Calculated properties

Formula, Symmetry, Case, Theory, Remark, Result
SiW, P4/nmm, -, DFT (LDA), -, computed band gap 0.00 eV
ordered Sn2.5Ge0.5C2, "I-4, tetragonal", -, DFT-PBEsol, -, lowest optical phonon at the zone centre (negative if imaginary) 99.60 cm⁻¹; mean lattice thermal conductivity at 300 K 39.85 W/(m K); lattice thermal conductivity across the c axis at 300 K 40.40 W/(m K); lattice thermal conductivity along the c axis at 300 K 38.75 W/(m K); mean lattice thermal conductivity at 300 K with a single isotope of each element 45.71 W/(m K)
ZrTeS4, "P2/m, monoclinic", under +1.8% shear between [100] and [010], PET-OMat-S+D3(BJ) (machine-learned potential), without LO-TO splitting, highest zone-center phonon 312 cm⁻¹
NaCaIrH6, "F-43m, cubic", -, DFT-HSE06, -, formation energy -0.64 eV per atom
LaAuGa2, "R-3m, rhombohedral", under biaxial strain of +3% in the (0001) plane, DFT-PBEsol, without LO-TO splitting, highest zone-center phonon 160 cm⁻¹
ordered BeZn2STe0.5Se1.5, "C2, monoclinic", -, DFT-r2SCAN, -, density 4.752 g/cm³; mean distance to the nearest neighbour 2.329 Å; lattice constant a 5.466 Å; lattice constant b 16.57 Å; lattice constant c 5.465 Å; β of the conventional cell 90.32 °
In2SnI4, C2/m, -, DFT-PBEsol, doubtful: the cell's symmetry or starting geometry may have kept it from a lower structure, density 4.744 g/cm³
ordered In0.25Al0.75Sb, "P3m1, trigonal", under biaxial strain of +3% in the (11-20) plane, PBE0, -, computed band gap 1.56 eV
Ge5C3, R3m, -, TPSS, doubtful: it includes the strain energy of another functional's geometry, formation energy 0.46 eV per atom
SrZrN2, "P4/nmm, tetragonal", -, DFT-HSE06, -, computed band gap 2.31 eV
Ti2TaSn, Ama2, -, r²SCAN+SOC, -, density of states within about 0.2 eV of the Fermi level 1.360 states/eV per atom
WReS3Te, "P3m1, trigonal", -, DFT-PBEsol, doubtful: it includes the strain energy of another functional's geometry, formation energy -0.52 eV per atom